- WMoO₆ (P2₁, no. 4): PBEsol shortest bond length from O to its first coordination sphere 1.736 Å, longest O bond length in the first coordination shell 2.038 Å